DFT results

[rev-vdW-DF2] clean Si(001)-(2×1) surface, band of the rock of SiH2 bonded to two Ge (one mode per cell) at the reacting site after the step SiH2(g) → SiH2* (at neighbouring atoms of two dimers in one row (bare Ge and bare Ge)), 2.4 nm² surface cell (remark: not checked against measurements; the product may have lower forms): IR intensity per cell from the dynamic dipole normal to the surface = 0.5 km/mol
[PBEsol] diamond(111) with each topmost C atom bonded to one H atom, band of the C-H stretch of CH bonded to three C (one mode per cell) at the reacting site before the step C-H* + HfCl4 → C-HfCl3* + HCl, 0.9 nm² surface cell (remark: not checked against measurements; rough, from few k-points): IR intensity per cell summed over both in-plane directions = 0.0 km/mol
[PBEsol] α-cristobalite SiO2(101) surface with 4.9 single silanol groups per nm², band of the O-H stretch of OH bonded to Si (one mode per cell) at the reacting site after the step O-H* + Mo(NtBu)2(NMe2)2 → O-Mo(NtBu)2(NMe2)* + HNMe2, 1.6 nm² surface cell (remark: not checked against measurements; the product may have lower forms; rough, from few k-points): IR intensity per cell summed over both in-plane directions = 330 km/mol
[rev-vdW-DF2] β-Si3N4(0001) with 6.0 NH2/nm² and 6.0 NH/nm², band of the antisymmetric N-H stretch of hydrogen-bonded NH2 bonded to Si (one mode per cell) at the reacting site before the step N-MoF5* + NH3 → N-MoF4(NH2)* + HF (earlier: MoF6 binds at N-H and loses F as HF; one surface proton had also moved), 1.5 nm² surface cell (remark: not checked against measurements): IR intensity per cell from the dynamic dipole normal to the surface = 10 km/mol
[PBEsol] hydroxylated monoclinic HfO2(-111) with terminal and bridging OH densities of 2.3 and 2.3 nm⁻² respectively, band of the O-H stretch of hydrogen-bonded OH bonded to two Hf (one mode per cell) at the reacting site after the step O-H* + SiMe2(NMe2)2 → O-SiMe2(NMe2)* + HNMe2, 1.3 nm² surface cell (remark: not checked against measurements; the product may have lower forms): IR intensity per cell from the dynamic dipole normal to the surface = 29 km/mol
[PBEsol] OH-terminated α-Al2O3(1-102) with 4.1 terminal OH nm⁻² and 4.1 bridging OH nm⁻², band of the bend of OH bonded to three Al (the higher in wavenumber of 2 such; 5 modes per cell), 1.2 nm² surface cell (remark: not checked against measurements): IR intensity per cell from the dynamic dipole normal to the surface = 17 km/mol